Calculated properties

trigonal RbKPtC₂ in P-3m1
functional: r2SCAN
magnetic moment: 0.00 μB per atom

rhombohedral Tm₂Ag₅In in R-3m
functional: PBE
remark: 4f moments left out
magnetic moment: 0.00 μB per atom

AgV2Se4 in I41/amd
functional: r2SCAN+rVV10
magnetic moment: 0.45 μB per atom

Ti2WNi in Fm-3m
functional: r2SCAN
magnetic moment: 0.00 μB per atom

triclinic Eu₂Cr₅O₁₀ in P-1
functional: r2SCAN+U
remark: the magnetic order is undecided
magnetic moment: 0.59 μB per atom

tetragonal K₂Li₂TiS₄ in I-42m
functional: r2SCAN+rVV10
magnetic moment: 0.00 μB per atom

YAlH6 in R-3m
functional: r2SCAN
magnetic moment: 0.00 μB per atom

monoclinic PtPoO₄ in P2/c
functional: r2SCAN+rVV10
magnetic moment: 0.00 μB per atom